Computed values

CaO2 [Cmcm], +1.5% biaxial strain in the (001) plane by DFT-r2SCAN (remark: without LO-TO splitting) -> highest optical phonon frequency at Γ 876 1/cm
Zn2CdSeTe2 [P2], -1.2% [010] uniaxial strain by Stillinger-Weber (force field) (remark: doubtful: it relaxed to a cell whose proportions differ from the given one's by over 8%; without LO-TO splitting) -> highest optical phonon frequency at Γ 269 1/cm